DFT results

Crystal & Case & Functional & Remark & Result \\
\hline
interface between Al$_{0.6}$Be$_{0.4}$O$_{1.3}$ and GaN & - & r2SCAN with hybrid band edges & a learned potential made the glass & valence band offset (hole barrier) 1.807 eV \\
monolayer GaTe on Ru(10-11) & - & r2SCAN+rVV10 with HSE06 band edges & this method failed a lab check: a barrier's change between two contacts, against spectra & Φ$_{Bn}$ 0.756 eV; Φ$_{Bp}$ 1.366 eV \\
Fd-3m PrMg$_{2}$(111)/Pn-3m Cu$_{2}$O(111) & - & r2SCAN+rVV10 & this method failed a lab check: work of separation & work of separation 2.69 J/m2 \\
AlGaN$_{2}$(0001) contacted by Sb & - & r2SCAN with HSE06 band edges & this method failed its lab check & Φ$_{Bn}$ 1.34 eV; Φ$_{Bp}$ 2.84 eV \\
I4/mmm Hf$_{3}$Te$_{2}$(001)/P4$_{2}$/mnm TiO$_{2}$(100) & - & r2SCAN+rVV10 & this method failed a lab check: work of separation & work of separation 0.30 J/m2 \\
C2/c Nb$_{2}$O$_{5}$(100)/Cmc2$_{1}$ Y$_{3}$GaO$_{6}$(110) & - & r2SCAN+rVV10 & - & work of separation 1.09 J/m2; minimum interfacial distance 2.01 Å; interface dipole (ID) 1.47 eV \\
R32 Ni$_{3}$S$_{2}$(10-11)/P-3m1 Pr$_{2}$O$_{2}$S(01-11) & - & r2SCAN+rVV10 & this method failed a lab check: work of separation & work of separation 1.03 J/m2 \\
Pnnm NiSb2(101) on P42/mnm FeGa3(001) & - & r2SCAN+rVV10 with HSE06 band edges & this method failed a lab check: a barrier's change between two metals on one substrate & Φ$_{Bn}$ 0.32 eV; Φ$_{Bp}$ 0.60 eV \\
F-43m BP(110) on R-3c GaBO3(10-11) & - & r2SCAN+rVV10 & - & work of separation 1.24 J/m2; minimum interfacial distance 1.46 Å; interface dipole (ID) 0.83 eV \\
P-3m1 BaMg2Sb2(10-11) on Cmce BaSiN2(010) & - & r2SCAN+rVV10 & - & work of separation 0.74 J/m2; minimum interfacial distance 2.22 Å; interface dipole (ID) 2.35 eV \\
I4$_{1}$/amd Mo$_{2}$N(001)/Pm-3m ZrIr$_{3}$(100) & - & r2SCAN+rVV10 & - & work of separation 4.57 J/m2; minimum interfacial distance 2.14 Å; ΔΦ (film relative to the substrate) -1.52 eV \\
ScSi on diamond(110) & - & DFT (r2SCAN) & - & γ$_{int}$ 3.36 J/m2 \\
H-terminated diamond(100) contacted by In & - & DFT (r2SCAN) & - & γ$_{int}$ 0.53 J/m2 \\
P-4m2 AlGaAs$_{2}$(100) [zincblende (110)]/I4/mmm La$_{2}$O$_{2}$Te(101) & - & r2SCAN+rVV10 & - & work of separation 0.38 J/m2; minimum interfacial distance 3.13 Å; interface dipole (ID) 1.21 eV \\
substitutional Mg on the Si site at the GaP/Si(001) interface & 1.69·10¹⁴ at./cm² & hybrid DFT (HSE06) & - & ΔE vs. main interface site (Si site, Si interior) 1.54 eV; energy difference ΔE for Si-site substitution in the first Si atomic layer, measured from the main interface site 0.00 eV \\
Ga$_{2}$AsSb(110) contacted by La$_{3}$In & - & DFT (r2SCAN) & - & γ$_{int}$ -2.04 J/m2 \\